First-principles data

At the a learned potential, on slabs that it relaxed and DFT didn't level, PbBiAlTiO6 in P4_2/m shows an area-weighted surface energy of the Wulff shape (MLIP-relaxed slabs, no DFT relaxation) of 0.74 J/m², a fractional contribution of the dominant facet family to the Wulff surface area, using MLFF-relaxed rather than DFT-relaxed slabs of 58 %, an equilibrium crystal shape (ECS) flatness (slabs relaxed by ML potential, not DFT) of 1, an elongation of the equilibrium crystal shape from slabs relaxed with a machine-learned potential rather than DFT of 1.18 and an equilibrium morphology sphericity (slabs optimised by ML potential, not by DFT) of 0.88.
At the a learned potential, on slabs that it relaxed and DFT didn't level, RbZr8Cl8 in R-3m shows an area-weighted surface energy of the Wulff shape (MLIP-relaxed slabs, no DFT relaxation) of 0.45 J/m², a fractional contribution of the dominant facet family to the Wulff surface area, using MLFF-relaxed rather than DFT-relaxed slabs of 58 %, an equilibrium crystal shape (ECS) flatness (slabs relaxed by ML potential, not DFT) of 3.93, an elongation of the equilibrium crystal shape from slabs relaxed with a machine-learned potential rather than DFT of 1 and an equilibrium morphology sphericity (slabs optimised by ML potential, not by DFT) of 0.70.
At the a learned potential, on slabs that it relaxed and DFT didn't level, Cs5Y6CuSe12 in P321 shows an area-weighted surface energy of the Wulff shape (MLIP-relaxed slabs, no DFT relaxation) of 0.36 J/m², a fractional contribution of the dominant facet family to the Wulff surface area, using MLFF-relaxed rather than DFT-relaxed slabs of 60 %, an equilibrium crystal shape (ECS) flatness (slabs relaxed by ML potential, not DFT) of 2.9, an elongation of the equilibrium crystal shape from slabs relaxed with a machine-learned potential rather than DFT of 1 and an equilibrium morphology sphericity (slabs optimised by ML potential, not by DFT) of 0.76.
According to a learned potential, on slabs that it relaxed and DFT didn't, ordered Ge0.2Si0.8P in P4_2/m has an area-weighted surface energy of the Wulff shape (MLIP-relaxed slabs, no DFT relaxation) of 0.48 J/m², a fractional contribution of the dominant facet family to the Wulff surface area, using MLFF-relaxed rather than DFT-relaxed slabs of 78 %, an equilibrium crystal shape (ECS) flatness (slabs relaxed by ML potential, not DFT) of 1, an elongation of the equilibrium crystal shape from slabs relaxed with a machine-learned potential rather than DFT of 2.42 and an equilibrium morphology sphericity (slabs optimised by ML potential, not by DFT) of 0.78.